Calculated properties

Calculations on MgZn2SeTe2 [P3m1] (ε_[0001] = +2.4%, uniaxial) with LDA yield an E(ε) − E(0) of 3.653 meV/atom and a uniaxial stress σ (positive in tension) of 1.923 GPa.

Calculations on tetragonal zircon bismuth vanadate (ε_[001] = +1.5%, uniaxial) with MVS yield a calculated lowest direct bandgap of 2.578 eV.

With LDA (VWN), we obtain for rock-salt strontium selenide [Fm-3m] (-2.4% equibiaxial strain in (001)) a calculated lowest direct bandgap of 2.526 eV. As measured, unstrained SrSe (NaCl structure, Fm-3m) has a smallest direct gap of 4.47 eV (2 K, at X).

With r2SCAN+rVV10, we obtain for NbF4 (niobium tetrafluoride) [I4/mmm] (ε_[100] = -1%, uniaxial) a lowest q = 0 optical phonon frequency ν_opt (minus sign if imaginary) of 79.81 cm-1.